{"formula": "Al3Ce2Ni2Si5", "sg": "Cm", "xc": "r²SCAN", "formation enthalpy [eV/atom]": -0.5}
{"formula": "AsS5Sc6", "sg": "C2/m", "xc": "DFT-LDA", "remark": "doubtful: it includes the strain energy of another functional's geometry", "formation enthalpy [eV/atom]": -2.0}
{"formula": "InLaMgZn2", "sg": "I-4m2", "xc": "HSE", "remark": "doubtful: it includes the strain energy of another functional's geometry", "formation enthalpy [eV/atom]": -0.4}
{"formula": "AlB2", "sg": "P6/mmm", "xc": "GGA-PBEsol", "formation enthalpy [eV/atom]": -0.1, "lab value": "formation enthalpy -66.94 kJ/mol (298 K)"}
{"formula": "S5Sc6", "sg": "C2/m", "xc": "SCAN+rVV10", "formation enthalpy [eV/atom]": -2.0}
{"formula": "Cs4H3Br", "sg": "Pmmm", "xc": "PET-MAD-S 1.6 (machine-learned potential)", "formation enthalpy [eV/atom]": -0.7}
{"formula": "Ni2Ta3", "sg": "I4/mmm", "xc": "SevenNet-0 (machine-learned potential)", "formation enthalpy [eV/atom]": -0.2}
{"formula": "As2Ga5Sb3", "sg": "Cm", "xc": "SevenNet-0 (machine-learned potential)", "formation enthalpy [eV/atom]": -0.2}
{"formula": "SrCa5Zn6", "sg": "Cmmm", "xc": "r²SCAN", "formation enthalpy [eV/atom]": -0.2}
{"formula": "CoNi2Ru3", "sg": "Cm", "xc": "GGA-PBEsol", "formation enthalpy [eV/atom]": 0.1}
{"formula": "RuNi3Ge2", "sg": "Pmc21", "xc": "r²SCAN", "formation enthalpy [eV/atom]": -0.3}
{"formula": "Nb2CoRh", "sg": "C2/m", "xc": "SevenNet-l3i5 (machine-learned potential)", "formation enthalpy [eV/atom]": -0.2}
{"formula": "Zr2TiV6Mn3", "sg": "Immm", "xc": "GGA-PBEsol", "formation enthalpy [eV/atom]": 0.0}
{"formula": "Ni5Ti3", "sg": "Amm2", "xc": "RPA@PBEsol", "remark": "doubtful: it includes the strain energy of another functional's geometry", "formation enthalpy [eV/atom]": -0.3}
{"formula": "Ag5STe2", "sg": "C2/c", "xc": "WC", "remark": "doubtful: it includes the strain energy of another functional's geometry", "formation enthalpy [eV/atom]": 0.1}
{"formula": "γ-Ba4O9Ta2", "sg": "P6_3/m", "xc": "BEEF-vdW", "formation enthalpy [eV/atom]": -3.1}
{"formula": "GeSY", "sg": "I4/mmm", "xc": "HSE", "remark": "doubtful: it includes the strain energy of another functional's geometry", "formation enthalpy [eV/atom]": -1.5}
{"formula": "IrPTe", "sg": "Pmn2_1", "xc": "r2SCAN+rVV10", "remark": "doubtful: it includes the strain energy of another functional's geometry", "formation enthalpy [eV/atom]": -0.6}
{"formula": "Al2Ba2Ga2SSe7", "sg": "Cm", "xc": "r2SCAN+D3(BJ)", "remark": "doubtful: it includes the strain energy of another functional's geometry", "formation enthalpy [eV/atom]": -1.4}
{"formula": "Ir2RhSc4", "sg": "R-3m", "xc": "PET-OMat-S (machine-learned potential)", "formation enthalpy [eV/atom]": -0.9}
{"formula": "double perovskite CoFeLa2O6", "sg": "R-3", "xc": "GGA-PBEsol", "formation enthalpy [eV/atom]": -2.4}
{"formula": "Cu6In2SbSn", "sg": "Pmm2", "xc": "r²SCAN", "formation enthalpy [eV/atom]": 0.1}
{"formula": "FeGa3Pt2U3", "sg": "P-6", "xc": "GGA-PBEsol", "remark": "doubtful", "formation enthalpy [eV/atom]": -0.5}
{"formula": "Al3As4Ga5Sb4", "sg": "Cm", "xc": "optB88-vdW", "remark": "doubtful: it includes the strain energy of another functional's geometry", "formation enthalpy [eV/atom]": -0.3}